Computed values

[rMS-RPBEl] TaZr₂HfN₄ (P2/m, no. 10): density of states within about 0.2 eV of the Fermi level = 0.345 states/eV per atom
[DFT-r2SCAN] alpha-AuTi: density of states within about 0.2 eV of the Fermi level = 0.504 states/eV per atom, mean Fermi velocity = 4.433 10⁵ m/s, shear modulus (Hill average) = 66.88 GPa, Young's modulus (Hill average) = 175.5 GPa, elastic constant C11 = 201.9 GPa, elastic constant C12 = 134.1 GPa
[WC] indium (R3̄m, no. 166): density of states within about 0.2 eV of the Fermi level = 0.520 states/eV per atom
[DFT (LDA)] iridium monoboride (Cmcm, no. 63): density of states within about 0.2 eV of the Fermi level = 0.193 states/eV per atom, mean Fermi velocity = 6.022 10⁵ m/s
[HSEsol] Co₄LuY₃ (Cm, no. 8), 5 GPa (remark: doubtful: it relaxed to a cell whose proportions differ from the given one's by over 8%): density of states within about 0.2 eV of the Fermi level = 0.384 states/eV per atom
[DFT-r2SCAN] Sr₂N₂Cl (C2/c, no. 15): density of states within about 0.2 eV of the Fermi level = 0.402 states/eV per atom
[DFT (LDA)] PdCu₂Ti₃ (P4/mmm, no. 123), at the lattice parameters of Ti₃Ir₂Pd: density of states within about 0.2 eV of the Fermi level = 1.498 states/eV per atom
[DFT (LDA)] Ge₇C (Amm2, no. 38), biaxially strained by +1.6% in the (001) plane, cell otherwise fixed: density of states within about 0.2 eV of the Fermi level = 0.103 states/eV per atom, energy relative to the unstrained cell = 5.871 meV/atom, mean in-plane stress, positive in tension = 2.959 GPa
[DFT-PBEsol] IrRu₅CrTi (Amm2, no. 38), 8 GPa: density of states within about 0.2 eV of the Fermi level = 0.995 states/eV per atom
[MS-PBEl] Ir₄Cu₃Ge₂ (P3̄m1, no. 164): density of states within about 0.2 eV of the Fermi level = 0.524 states/eV per atom
[optB88-vdW] In₂ZnCu (P6₃/mmc, no. 194): density of states within about 0.2 eV of the Fermi level = 0.339 states/eV per atom
[HISS] Ir₂W (Cmcm, no. 63), at the lattice parameters of WNi₂: density of states within about 0.2 eV of the Fermi level = 0.360 states/eV per atom